Calculated properties

Task: estimate the PET-MAD-S 1.6 (machine-learned potential) result for BaPb<sub>3</sub> (R-3m) (under uniaxial strain of +2% in the [0001] direction, other dimensions fixed).
Answer: energy relative to the unstrained cell 2.210 meV/atom and uniaxial stress, positive in tension 1.015 GPa